With PBE+D3(BJ), we obtain for AuScSTe (R3m) (keeping the AuAlSTe lattice) (remark: doubtful) a density of states within about 0.2 eV of the Fermi energy of 0.071 states/eV per atom.
Calculations on MoZrCN (P4/mmm) with AM05 yield a density of states within about 0.2 eV of the Fermi energy of 0.459 states/eV per atom and a mean carrier speed at the Fermi energy of 6.037 10⁵ m/s.